With r2SCAN+U, we obtain for monoclinic NiV2O10P2 [P2_1/c, #14] a bulk/shear modulus ratio of 1.78, a longitudinal wave velocity of 7.13 km s⁻¹, a transverse speed of sound of 4.04 km s⁻¹, an average speed of sound of 4.49 km s⁻¹, a θ_Debye of 596 K and a minimal lattice thermal conductivity (k_min) of 1.7 W/(m K).
With r2SCAN, we obtain for orthorhombic Al4CuIrSr2 [Amm2, #38] (remark: metallic, and in good metals electrons carry most of the heat) a bulk/shear modulus ratio of 1.49, a longitudinal wave velocity of 4.67 km s⁻¹, a transverse speed of sound of 2.78 km s⁻¹, an average speed of sound of 3.08 km s⁻¹, a θ_Debye of 328 K and a minimal lattice thermal conductivity (k_min) of 0.73 W/(m K).
With r2SCAN+U, we obtain for orthorhombic holmium chromite a bulk/shear modulus ratio of 1.97, a longitudinal wave velocity of 6.62 km s⁻¹, a transverse speed of sound of 3.64 km s⁻¹, an average speed of sound of 4.06 km s⁻¹, a θ_Debye of 547 K and a minimal lattice thermal conductivity (k_min) of 1.6 W/(m K).
With r2SCAN, we obtain for tetragonal ScAgBa2O4 [P4/mmm, #123] a bulk/shear modulus ratio of 2.55, a longitudinal wave velocity of 4.94 km s⁻¹, a transverse speed of sound of 2.51 km s⁻¹, an average speed of sound of 2.81 km s⁻¹, a θ_Debye of 320 K and a minimal lattice thermal conductivity (k_min) of 0.81 W/(m K).
Calculations on monoclinic V4SrO10 [Cm, #8] with r2SCAN+U yield a bulk/shear modulus ratio of 2.05, a longitudinal wave velocity of 6.49 km s⁻¹, a transverse speed of sound of 3.53 km s⁻¹, an average speed of sound of 3.94 km s⁻¹, a θ_Debye of 501 K and a minimal lattice thermal conductivity (k_min) of 1.4 W/(m K).
With r2SCAN+rVV10, we obtain for C8H6ClN3O2S4 [P-1] a bulk/shear modulus ratio of 2.57, a longitudinal wave velocity of 3.29 km s⁻¹, a transverse speed of sound of 1.66 km s⁻¹, an average speed of sound of 1.87 km s⁻¹, a θ_Debye of 235 K and a minimal lattice thermal conductivity (k_min) of 0.66 W/(m K).
With r2SCAN, we obtain for orthorhombic MnZr2Hf3 [Cmmm, #65] (remark: metallic, and in good metals electrons carry most of the heat) a bulk/shear modulus ratio of 2.04, a longitudinal wave velocity of 4.27 km s⁻¹, a transverse speed of sound of 2.33 km s⁻¹, an average speed of sound of 2.60 km s⁻¹, a θ_Debye of 282 K and a minimal lattice thermal conductivity (k_min) of 0.66 W/(m K).
With r2SCAN, we obtain for Cu4S2Cl5 [P-1] (remark: metallic, and in good metals electrons carry most of the heat) a bulk/shear modulus ratio of 2.50, a longitudinal wave velocity of 3.42 km s⁻¹, a transverse speed of sound of 1.75 km s⁻¹, an average speed of sound of 1.96 km s⁻¹, a θ_Debye of 206 K and a minimal lattice thermal conductivity (k_min) of 0.48 W/(m K).
With r2SCAN, we obtain for cubic Cu5Gd (remark: metallic, and in good metals electrons carry most of the heat) a bulk/shear modulus ratio of 3.38, a longitudinal wave velocity of 4.27 km s⁻¹, a transverse speed of sound of 1.97 km s⁻¹, an average speed of sound of 2.22 km s⁻¹, a θ_Debye of 272 K and a minimal lattice thermal conductivity (k_min) of 0.77 W/(m K).
Calculations on La2Zn3InGa4 [P-4m2] with r2SCAN (remark: metallic, and in good metals electrons carry most of the heat) yield a bulk/shear modulus ratio of 1.81, a longitudinal wave velocity of 4.33 km s⁻¹, a transverse speed of sound of 2.45 km s⁻¹, an average speed of sound of 2.72 km s⁻¹, a θ_Debye of 296 K and a minimal lattice thermal conductivity (k_min) of 0.69 W/(m K).
With r2SCAN, we obtain for monoclinic Zn3Rb2O4 [C2/c, #15] a bulk/shear modulus ratio of 2.06, a longitudinal wave velocity of 4.52 km s⁻¹, a transverse speed of sound of 2.45 km s⁻¹, an average speed of sound of 2.74 km s⁻¹, a θ_Debye of 327 K and a minimal lattice thermal conductivity (k_min) of 0.85 W/(m K).
Calculations on orthorhombic ScK3Sb2 [Ibam, #72] with r2SCAN+rVV10 yield a bulk/shear modulus ratio of 1.94, a longitudinal wave velocity of 3.09 km s⁻¹, a transverse speed of sound of 1.71 km s⁻¹, an average speed of sound of 1.90 km s⁻¹, a θ_Debye of 167 K and a minimal lattice thermal conductivity (k_min) of 0.31 W/(m K).